Within r²SCAN, PbHfF$_7$ [Pm] is found to have a magnetization M of 0.00 Bohr magnetons per atom.

Within r²SCAN, ScCrO$_2$(OH)$_2$ [Cc] (remark: the magnetic order is undecided) is found to have a magnetization M of 0.38 Bohr magnetons per atom.

Within r2SCAN+rVV10, Mg$_7$Bi$_4$Te [R-3m] is found to have a magnetization M of 0.00 Bohr magnetons per atom.

MgCrO$_2$ [P2/c] was studied in GGA-PBE, where its magnetization M equals 0.00 Bohr magnetons per atom.

Within r2SCAN+rVV10, Zr2NiAs2 [P63/mmc] is found to have a magnetization M of 0.00 Bohr magnetons per atom.

Within r2SCAN+rVV10, Na2Mg(SO3)2·2H2O [P-1] is found to have a magnetization M of 0.00 Bohr magnetons per atom.

Within r2SCAN+U+rVV10, K$_2$MnCl$_3$ [C2/m] is found to have a magnetization M of 0.00 Bohr magnetons per atom.

Within r2SCAN+U, MnMoO$_3$F$_3$ [P1] is found to have a magnetization M of 0.00 Bohr magnetons per atom.